Compound & Space group & Functional & Electronic density of states near the Fermi level (within about 0.2 eV) [states/eV per atom] \\
\hline
tetragonal LaSc5Al4 & P4/mmm & rev-vdW-DF2 & 0.584 \\